Computed values

aqueous cleavage of the B-O bond of B(OH)2-OSi(OH)3 (a cluster model of borosilicate glass) by water (helped by NH4⁺), associative attack at 1 molar etchant, with 3 more water molecules included explicitly by r2SCAN-D4/SMD//B3LYP-D4 (remark: this method missed its lab check) → ΔGRC relative to isolated reactants (T = 25 °C) 11.0 kJ/mol, ΔG of TS1 for B-O bond formation at 25 °C with respect to the separate reactants 41.0 kJ/mol, Gibbs free energy of the first intermediate (adduct) relative to the separated reactants at 25 °C 32.1 kJ/mol, G_rel of intermediate 2 (adduct, 25 °C, reference: reactants at infinite separation) 42.5 kJ/mol, TS3 free energy vs. free reactants (H transfer with B-O bond rupture, 25 °C) 51.6 kJ/mol, relative Gibbs energy of the post-reaction complex (25 °C, separated reactants as zero) 13.0 kJ/mol
Si-N bond scission by aqueous HF in Si(OH)3-NHSiF3 (a model cluster for Si3N4), associative attack at 1 molar etchant, with 3 more water molecules included explicitly by ωB97M-V/C-PCM//B3LYP-D4 (remark: this method missed its lab check) → ΔGRC relative to isolated reactants (T = 25 °C) 19.8 kJ/mol, ΔG(separated reactants → TS1) for Si-F formation with 2 H transfers at 25 °C 66.9 kJ/mol, Gibbs free energy of the first intermediate (adduct) relative to the separated reactants at 25 °C 30.2 kJ/mol, free energy of the hydrogen-transfer transition state TS2 with respect to the isolated reactants at 25 °C 48.1 kJ/mol, G_rel of intermediate 2 (adduct, 25 °C, reference: reactants at infinite separation) 10.2 kJ/mol, relative Gibbs energy of the post-reaction complex (25 °C, separated reactants as zero) -28.5 kJ/mol
Si–Si cleavage step in silicon wet etching by aqueous HO2⁻ (cluster model Si(SiH3)(OH)2-SiH3, no O–O cleavage), associative attack at 1 molar etchant, with 3 more water molecules included explicitly by r2SCAN-D4/SMD//B3LYP-D4 (remark: this method missed its lab check) → ΔGRC relative to isolated reactants (T = 25 °C) -22.0 kJ/mol, ΔG of TS1 for Si-O bond formation at 25 °C with respect to the separate reactants 11.1 kJ/mol, G(adduct intermediate) − G(separated reactants) at 25 °C -12.9 kJ/mol, free-energy change at 25 °C on going from the separated reactants to the second transition state (in which Si–Si breaks and H is transferred) 15.5 kJ/mol, relative Gibbs energy of the post-reaction complex (25 °C, separated reactants as zero) -108.2 kJ/mol
Si–O bond cleavage in Si(OH)F2-OSiH3 (a cluster model of SiO2) by aqueous F⁻ in the presence of NH4⁺, with 3 extra water molecules treated explicitly, 1 mol L⁻¹ preassembled etchant, via an associative pathway by ωB97M-V/SMD//B3LYP-D4 (remark: this method missed its lab check) → ΔGRC relative to isolated reactants (T = 25 °C) 10.3 kJ/mol, ΔG of TS1 for Si-F bond formation at 25 °C with respect to the separate reactants 13.5 kJ/mol, Gibbs free energy of the first intermediate (adduct) relative to the separated reactants at 25 °C -13.8 kJ/mol, ΔG‡(TS2) with respect to the separated reactants for Si–O bond formation at 25 °C 15.7 kJ/mol, G_rel of intermediate 2 (adduct, 25 °C, reference: reactants at infinite separation) 8.5 kJ/mol, ΔG‡ of TS3 (step with 3 H transfers) with respect to the separated reactants at 25 °C 46.2 kJ/mol
oxidation of GeH2(OH)–SnH3 (GeSn model cluster) at the Ge–Sn bond by CH3COOOH(aq), concerted oxidation with 3 additional explicit waters, etchant concentration 1 mol L⁻¹ by ωB97M-V/C-PCM//B3LYP-D4 (remark: this method missed its lab check) → ΔGRC relative to isolated reactants (T = 25 °C) 24.2 kJ/mol, relative Gibbs energy of the post-reaction complex (25 °C, separated reactants as zero) -361.1 kJ/mol
the aqueous cleavage of the In-Sb bond of InCl2(H2O)-SbH2 (a cluster model of InSb) by HBr, 3 further explicit waters, etchant at 1 mol/L, its parts already together, a path on which the metal first binds the new group by r2SCAN-D4/SMD//B3LYP-D4 (remark: this method missed its lab check; includes the metal's uptake of water; the metal may hold too few waters) → ΔGRC relative to isolated reactants (T = 25 °C) 19.6 kJ/mol, ΔG of TS1 for In-Br bond formation at 25 °C with respect to the separate reactants 29.1 kJ/mol, free energy of intermediate 1 (bond not yet cleaved, new ligand other than water bound to the metal) at 25 °C with respect to the separated reactants -13.4 kJ/mol, free energy of the hydrogen-transfer transition state TS2 with respect to the isolated reactants at 25 °C 67.8 kJ/mol, G_rel of intermediate 2 after coordination of a new non-water ligand to the metal and before bond cleavage (25 °C, reference: separated reactants) 26.4 kJ/mol, Gibbs free energy change from the isolated reactants to transition state 3 (indium–antimony bond scission) at 25 °C 32.9 kJ/mol
cleavage of the Si–O bond by aqueous F⁻ in the Si(OH)3-OSi(OH)3 cluster model of SiO2, associative attack at 1 molar etchant, with 6 more water molecules included explicitly by PBE0-D3(BJ)/SMD//B3LYP-D4 (remark: this method missed its lab check) → ΔGRC relative to isolated reactants (T = 25 °C) -29.4 kJ/mol, ΔG of TS1 for Si-F bond formation at 25 °C with respect to the separate reactants 17.0 kJ/mol, G(adduct intermediate) − G(separated reactants) at 25 °C 8.5 kJ/mol, relative free energy of TS2 at 25 °C (Si-O cleavage, separated reactants taken as zero) 36.3 kJ/mol, relative Gibbs energy of the post-reaction complex (25 °C, separated reactants as zero) -0.7 kJ/mol
Si-N bond scission by aqueous NH3 in Si(NH2)2(OH)-NHSiH3 (a model cluster for Si3N4), associative attack at 1 molar etchant, with 3 more water molecules included explicitly by r2SCAN-D4/SMD//B3LYP-D4 (remark: this method missed its lab check) → ΔGRC relative to isolated reactants (T = 25 °C) 10.9 kJ/mol, ΔG of TS1 for Si-N bond formation at 25 °C with respect to the separate reactants 51.1 kJ/mol, Gibbs free energy of the first intermediate (adduct) relative to the separated reactants at 25 °C 44.5 kJ/mol, free energy of the hydrogen-transfer transition state TS2 with respect to the isolated reactants at 25 °C 74.6 kJ/mol, G_rel of intermediate 2 (adduct, 25 °C, reference: reactants at infinite separation) 77.8 kJ/mol, relative Gibbs energy of intermediate 3 (adduct, 25 °C, separated reactants = 0) 67.1 kJ/mol
oxidation of the Ge–H bond in the germanium cluster model GeH(GeH3)2-H by HO2⁻ in water, concerted oxidation with 6 additional explicit waters, etchant concentration 1 mol L⁻¹ by ωB97M-V/SMD//B3LYP-D4 (remark: this method missed its lab check) → ΔGRC relative to isolated reactants (T = 25 °C) 20.5 kJ/mol, relative Gibbs energy of the post-reaction complex (25 °C, separated reactants as zero) -332.4 kJ/mol
GeH2(SiH3)–SiH3 + H2O (aqueous Ge–Si cleavage assisted by NH3, SiGe cluster model), explicit solvation by 3 extra waters, 1 molar etchant, direct channel, not via an adduct by LC-ωPBE-D3(BJ)/SMD//B3LYP-D4 (remark: this method missed its lab check) → ΔGRC relative to isolated reactants (T = 25 °C) 26.4 kJ/mol, ΔG(separated reactants → intermediate) at 25 °C, with the bond cleaved and a new substituent on the central atom 152.0 kJ/mol, free energy of the hydrogen-transfer transition state TS2 with respect to the isolated reactants at 25 °C 156.9 kJ/mol, relative Gibbs energy of the post-reaction complex (25 °C, separated reactants as zero) 38.7 kJ/mol
the aqueous cleavage of the Si-O bond of Si(OSiH3)F2-OSiH3 (a cluster model of SiO2) by HF with acetic acid, 3 further explicit waters, etchant at 1 mol/L, its parts already together, associative path by LC-ωPBE-D3(BJ)/SMD//B3LYP-D4 (remark: this method missed its lab check) → ΔGRC relative to isolated reactants (T = 25 °C) 25.6 kJ/mol, ΔG of TS1 for Si-F bond formation at 25 °C with respect to the separate reactants 41.0 kJ/mol, G(adduct intermediate) − G(separated reactants) at 25 °C 15.6 kJ/mol, relative Gibbs energy of the post-reaction complex (25 °C, separated reactants as zero) 38.7 kJ/mol
the aqueous cleavage of the Ge-Ge bond of GeH(OH)2-GeH3 (a cluster model of germanium) by water, 3 further explicit waters, in pure water, direct path with no adduct by ωB97M-V/C-PCM//B3LYP-D4 (remark: this method missed its lab check) → ΔGRC relative to isolated reactants (T = 25 °C) 9.3 kJ/mol, ΔG(TS1) vs. separated reactants (Ge-O forms, Ge-Ge breaks, H transfer, 25 °C) 146.1 kJ/mol, ΔG(separated reactants → intermediate) at 25 °C, with the bond cleaved and a new substituent on the central atom 144.1 kJ/mol, Gibbs energy ΔG at 25 °C of transition state 2 (2 hydrogen transfers) referenced to infinitely separated reactants 149.4 kJ/mol, relative Gibbs energy of the post-reaction complex (25 °C, separated reactants as zero) 5.9 kJ/mol
oxidation in water of the germanium–hydrogen bond of GeH(GeH3)2-H, a cluster representing germanium, by H2O2, concerted oxidation with 6 additional explicit waters, etchant concentration 1 mol L⁻¹ by LC-ωPBE-D3(BJ)/SMD//B3LYP-D4 (remark: this method missed its lab check) → ΔGRC relative to isolated reactants (T = 25 °C) 21.4 kJ/mol, Gibbs energy of the transition state relative to the separated reactants (Ge-O forms, H-O forms, Ge-H breaks, O-O breaks and H transfer, 25 °C) 181.7 kJ/mol, relative Gibbs energy of the post-reaction complex (25 °C, separated reactants as zero) -333.2 kJ/mol
aqueous oxidation of the Ge-Ge bond of GeH2(GeH3)-GeH3 (a cluster model of germanium) by H2O2 with HCl, extra explicit H2O: 3, etchant: 1 M and preassociated, oxidation: single-step by ωB97M-V/C-PCM//B3LYP-D4 (remark: this method missed its lab check) → ΔGRC relative to isolated reactants (T = 25 °C) 50.6 kJ/mol, relative Gibbs energy of the post-reaction complex (25 °C, separated reactants as zero) -319.7 kJ/mol
Ge–Ge oxidation by H2O2(aq) in the Ge(GeH3)F2-GeH3 cluster model of Ge, explicit solvation by 3 extra waters, 1 molar etchant, oxidation in more than one elementary step by LC-ωPBE-D3(BJ)/SMD//B3LYP-D4 (remark: this method missed its lab check) → ΔGRC relative to isolated reactants (T = 25 °C) 29.0 kJ/mol, ΔG(separated reactants → TS1) for Ge-O formation with 2 H transfers at 25 °C 57.5 kJ/mol, G(adduct intermediate) − G(separated reactants) at 25 °C 54.5 kJ/mol, free energy of the second transition state (formation of the Ge-O bond with cleavage of the Ge-Ge and O-O bonds) with respect to the isolated reactants at 25 °C 140.5 kJ/mol, relative Gibbs energy of the post-reaction complex (25 °C, separated reactants as zero) -347.7 kJ/mol
HF2⁻-induced Si–N bond scission at the SiF2-NH unit of the silicon nitride model ring SiF2NH(SiH2NH)2 in water, associative attack at 1 molar etchant, with 3 more water molecules included explicitly by ωB97M-V/SMD//B3LYP-D4 (remark: this method missed its lab check) → ΔGRC relative to isolated reactants (T = 25 °C) 26.9 kJ/mol, first transition-state free energy with respect to infinitely separated reactants (silicon–fluorine bond formation and hydrogen transfer, 25 °C) 41.5 kJ/mol, Gibbs free energy of the first intermediate (adduct) relative to the separated reactants at 25 °C 15.6 kJ/mol, Gibbs free energy ΔG at 25 °C of the second transition state, in which the Si–O bond forms and hydrogen is transferred, referenced to infinitely separated reactants 58.9 kJ/mol, G_rel of intermediate 2 (adduct, 25 °C, reference: reactants at infinite separation) -5.9 kJ/mol, TS3 free energy vs. free reactants (H transfer with Si-N bond rupture, 25 °C) 6.4 kJ/mol
Si-Si bond oxidation by Cl2 in water (silicon cluster model SiH(SiH3)2-SiH3), concerted oxidation with 3 additional explicit waters, etchant concentration 1 mol L⁻¹ by ωB97M-V/SMD//B3LYP-D4 (remark: this method missed its lab check) → ΔGRC relative to isolated reactants (T = 25 °C) 30.2 kJ/mol, Gibbs energy of the transition state relative to the separated reactants (Si-Cl forms, Si-O forms, Si-Si breaks, Cl-Cl breaks and H transfer, 25 °C) 99.1 kJ/mol, relative Gibbs energy of the post-reaction complex (25 °C, separated reactants as zero) -351.0 kJ/mol
Si–N bond cleavage in Si(NH2)(OH)2-NHSiH3 (silicon nitride cluster model) via acid hydrolysis with aqueous H3O⁺, associative attack at 1 molar etchant, with 3 more water molecules included explicitly by PBE0-D3(BJ)/SMD//B3LYP-D4 (remark: this method missed its lab check) → ΔGRC relative to isolated reactants (T = 25 °C) -16.9 kJ/mol, ΔG of TS1 for Si-O bond formation at 25 °C with respect to the separate reactants 8.8 kJ/mol, Gibbs free energy of the first intermediate (adduct) relative to the separated reactants at 25 °C -6.0 kJ/mol, G_rel of intermediate 2 (adduct, 25 °C, reference: reactants at infinite separation) 4.8 kJ/mol, ΔG(TS3, H transfer) vs. separated reactants at 25 °C 0.2 kJ/mol, relative Gibbs energy of intermediate 3 (adduct, 25 °C, separated reactants = 0) -36.1 kJ/mol
aqueous cleavage of the Si-O bond of Si(CH3)3-OSi(OH)3 (a cluster model of a silylated oxide or low-k film) by water (helped by H2PO4⁻), explicit solvation by 3 extra waters, 1 molar etchant, direct channel, not via an adduct by PBE0-D3(BJ)/SMD//B3LYP-D4 (remark: this method missed its lab check) → ΔGRC relative to isolated reactants (T = 25 °C) -5.5 kJ/mol, ΔG‡ relative to separated reactants (Si-O forming, Si-O breaking, 4 H transfers, 25 °C) 106.4 kJ/mol, relative Gibbs energy of the post-reaction complex (25 °C, separated reactants as zero) 5.1 kJ/mol
Ge–Ge scission by HF in aqueous media (germanium modeled as the Ge(GeH3)F2–GeH3 cluster), explicit solvation by 3 extra waters, 1 molar etchant, direct channel, not via an adduct by PBE0-D3(BJ)/SMD//B3LYP-D4 (remark: this method missed its lab check) → ΔGRC relative to isolated reactants (T = 25 °C) 26.8 kJ/mol, ΔG(separated reactants → intermediate) at 25 °C, with the bond cleaved and a new substituent on the central atom 140.9 kJ/mol, Gibbs energy ΔG at 25 °C of transition state 2 (2 hydrogen transfers) referenced to infinitely separated reactants 145.0 kJ/mol, relative Gibbs energy of the post-reaction complex (25 °C, separated reactants as zero) 30.2 kJ/mol
the aqueous cleavage of the Ge-Si bond of GeH(GeH3)(SiH3)-SiH3 (a cluster model of SiGe) by water, 3 further explicit waters, in pure water, direct path with no adduct by r2SCAN-D4/SMD//B3LYP-D4 (remark: this method missed its lab check) → ΔGRC relative to isolated reactants (T = 25 °C) 18.9 kJ/mol, free energy ΔG at 25 °C of the first activated complex, in which Ge-O forms as Ge-Si breaks, taking the separated reactants as zero 200.6 kJ/mol, ΔG(separated reactants → intermediate) at 25 °C, with the bond cleaved and a new substituent on the central atom 188.1 kJ/mol, relative Gibbs energy of the post-reaction complex (25 °C, separated reactants as zero) 36.8 kJ/mol
cleavage of the Al–O bond of Al(OH)2(H2O)–OSi(OH)3, a molecular model of aluminum silicate, by HF together with H3O⁺ in water, pathway with the new ligand coordinating to the metal first, 3 additional explicit waters, preformed etchant complex at 1 mol/L by LC-ωPBE-D3(BJ)/SMD//B3LYP-D4 (remark: this method missed its lab check; includes the metal's uptake of water; the metal may hold too few waters; forms with a further bridge, which can be much lower, were left out) → ΔGRC relative to isolated reactants (T = 25 °C) -38.1 kJ/mol, first transition-state free energy with respect to infinitely separated reactants (aluminum–fluorine bond formation and hydrogen transfer, 25 °C) -6.8 kJ/mol, free energy of intermediate 1 (bond not yet cleaved, new ligand other than water bound to the metal) at 25 °C with respect to the separated reactants -92.6 kJ/mol, Gibbs energy ΔG at 25 °C of transition state 2 (2 hydrogen transfers) referenced to infinitely separated reactants -55.2 kJ/mol, G_rel of intermediate 2 after coordination of a new non-water ligand to the metal and before bond cleavage (25 °C, reference: separated reactants) -61.2 kJ/mol, Gibbs free energy change from the isolated reactants to transition state 3 (aluminum–oxygen bond scission) at 25 °C -16.6 kJ/mol
breaking of the Si–C bond in Si(OH)3-CH2SiH3 (model cluster for SiC or SiCO) by aqueous HF, dissociative reaction path, 1 M etchant, 4 added explicit waters by LC-ωPBE-D3(BJ)/SMD//B3LYP-D4 (remark: this method missed its lab check) → ΔGRC relative to isolated reactants (T = 25 °C) 19.9 kJ/mol, Gibbs energy of the first transition state relative to the separated reactants (Si-C breaks and 2 H transfers, 25 °C) 160.2 kJ/mol, G(intermediate) − G(separated reactants) at 25 °C (bond cleaved, no new bond in its place) 128.0 kJ/mol, Gibbs energy at 25 °C of the 2nd TS (Si–F bond formation, 2 hydrogen transfers) minus that of the separated reactants 154.0 kJ/mol, relative Gibbs energy of the post-reaction complex (25 °C, separated reactants as zero) -70.9 kJ/mol
reaction of Ge(OH)3-NH2 (a model cluster for the oxidized germanium nitride surface) with H2O2 in water that breaks the Ge–N bond without O–O cleavage, associative attack at 1 molar etchant, with 3 more water molecules included explicitly by LC-ωPBE-D3(BJ)/SMD//B3LYP-D4 (remark: this method missed its lab check) → ΔGRC relative to isolated reactants (T = 25 °C) 14.9 kJ/mol, ΔG(separated reactants → TS1) for Ge-O formation with 2 H transfers at 25 °C 48.8 kJ/mol, Gibbs free energy of the first intermediate (adduct) relative to the separated reactants at 25 °C -9.9 kJ/mol, ΔG‡(TS2) with respect to the separated reactants for Ge–O bond formation at 25 °C 29.2 kJ/mol, G_rel of intermediate 2 (adduct, 25 °C, reference: reactants at infinite separation) 21.2 kJ/mol, ΔG‡ of TS3 (step with 3 H transfers) with respect to the separated reactants at 25 °C 38.8 kJ/mol